Simulation summary

## triclinic In7GaPAs7 (space group P1, No. 1), neutral arsenic vacancy (site 2 of 7), simulation box of 32 atoms
hybrid DFT (HSE06) results
remark: doubtful
net spin moment of the cell: 0.500 μB
largest spin moment on one atom: 0.070 μB

## Mg3CdSe4 (space group P-43m), neutral Cd vacancy, 32-atom cell
EV93 results
net spin moment of the cell: 2 μB
largest spin moment on one atom: 0.245 μB

## gallium arsenide (GaAs), sodium replacing gallium, 1 of 16 replaced
r²SCAN+D3(BJ) results
remark: doubtful: the moment doesn't fit the electron count, so bands are partly filled on this k-mesh
net spin moment of the cell: 0.889 μB
largest spin moment on one atom: 0.070 μB

## MnCr2O8, neutral manganese-on-chromium antisite in a sheet, simulation box of 33 atoms
SCAN+rVV10 results
net spin moment of the cell: 10 μB
largest spin moment on one atom: 2.703 μB

## tetragonal zinc gallium selenide (ZnGa2Se4) (space group P-42m, No. 111), bismuth replacing selenium, 1 of 16 replaced
HLE17 results
net spin moment of the cell: 0.993 μB
largest spin moment on one atom: 0.384 μB

## orthorhombic ordered Mg0.25Zn0.75O (space group Cmcm, No. 63), copper replacing magnesium, 1 of 4 replaced
optB88-vdW+U results
net spin moment of the cell: 1.001 μB
largest spin moment on one atom: 0.803 μB

## trigonal Cd4Hg2Se5Te (space group P3m1, No. 156), gallium replacing mercury (site 2 of 2), 1 of 6 replaced
BLYP+D3 results
remark: doubtful
net spin moment of the cell: 0.000 μB
largest spin moment on one atom: 0.000 μB

## orthorhombic GaSF (space group Pnnm, No. 58), antimony replacing sulfur, 1 of 8 replaced
LDA+SOC results
net spin moment of the cell: 0.994 μB
largest spin moment on one atom: 0.290 μB
largest orbital moment on one atom, in size: 0.020 μB

## trigonal TiSn3SSe7 (space group P3m1, No. 156), phosphorus replacing selenium (site 4 of 7), 1 of 28 replaced
rVV10 results
remark: doubtful: the moment doesn't fit the electron count, so bands are partly filled on this k-mesh
net spin moment of the cell: 0.715 μB
largest spin moment on one atom: 0.131 μB

## orthorhombic strontium orthostannate (Sr2SnO4) (space group Cmce, No. 64), scandium replacing tin, dopant: Sc, 25%
DFT (LDA) results
net spin moment of the cell: 0.998 μB
largest spin moment on one atom: 0.169 μB

## monoclinic MnN2Cl2 (space group C2/m, No. 12), neutral nitrogen vacancy, simulation box of 35 atoms
r²SCAN+rVV10 results
remark: not the ground state
net spin moment of the cell: 38 μB
largest spin moment on one atom: 4.573 μB

## rhombohedral In7NAs6 (space group R3m, No. 160), neutral indium vacancy (site 1 of 7), simulation box of 42 atoms
DFT (r2SCAN) results
remark: doubtful
net spin moment of the cell: 1.035 μB

## monoclinic CsLi2H3O3 (space group P21/m, No. 11), phosphorus replacing oxygen (site 2 of 3), dopant: P, 16.7%
r²SCAN+D3(BJ) results
net spin moment of the cell: 1 μB
largest spin moment on one atom: 0.115 μB

## rhombohedral potassium niobate, manganese replacing niobium, 1 of 7 replaced
hybrid DFT (HSE06) results
remark: doubtful
net spin moment of the cell: 3.999 μB

## tetragonal LaVO4 (space group I41/amd), Pt substituting for V, 25% Pt
TM results
net spin moment of the cell: 1 μB
largest spin moment on one atom: 0.425 μB

## BaTiO3 (space group C2221), Gd substituting for Ba (site 1 of 2), 1 in 6
r²SCANh results
remark: doubtful
net spin moment of the cell: 6.5 μB
largest spin moment on one atom: 6.952 μB

## BaZrO3 (space group I4/mcm), C substituting for O (6-fold site), 16.7% C
DFT (LDA) results
net spin moment of the cell: 1.915 μB
largest spin moment on one atom: 0.464 μB

## monoclinic Ga4Al3P3As4 (space group Cm, No. 8), mercury replacing aluminum (next to 2 As and 2 P), 1 of 6 replaced
r²SCAN+D4 results
remark: doubtful
net spin moment of the cell: 0.444 μB
largest spin moment on one atom: 0.052 μB

## stannite copper zinc germanium sulfide (space group I-42m, No. 121), nickel replacing copper, 1 of 10 replaced
SOGGA results
net spin moment of the cell: 0.960 μB
largest spin moment on one atom: 0.529 μB

## rhombohedral Sc2MnTiO6 (space group R3, No. 146), silver replacing manganese, 1 of 4 replaced
DFT (PBEsol) results
net spin moment of the cell: 14 μB
largest spin moment on one atom: 3.784 μB

## orthorhombic Zn2MnPN4 (space group Fmm2, No. 42), tin replacing phosphorus, 1 of 4 replaced
r²SCAN+rVV10 results
remark: doubtful
net spin moment of the cell: 0.204 μB
largest spin moment on one atom: 3.659 μB

## monoclinic Cu2Ga2S3Te (space group C2, No. 5), lead replacing gallium, 1 of 8 replaced
DFT (LDA) results
remark: doubtful
net spin moment of the cell: 0.485 μB
largest spin moment on one atom: 0.055 μB

## monoclinic Al2PN (space group Cm, No. 8), oxygen replacing phosphorus (site 1 of 2), 1 of 9 replaced
mBJ results
net spin moment of the cell: 1 μB
largest spin moment on one atom: 0.118 μB

## tetragonal TiSiC2 (space group P-4m2, No. 115), phosphorus replacing carbon, dopant: P, 12.5%
r²SCAN+D3(BJ) results
net spin moment of the cell: 0.984 μB
largest spin moment on one atom: 0.142 μB